First-principles data

We ran LDA on orthorhombic Mn2Co3NiAu2N (space group Fmm2) (remark: doubtful: it includes the strain energy of another functional's geometry) and found that its Mn2Ni4Au2N–Mn2Co4Au2N mixing energy (I4/mmm endmembers as reference) is 4.077 meV atom⁻¹.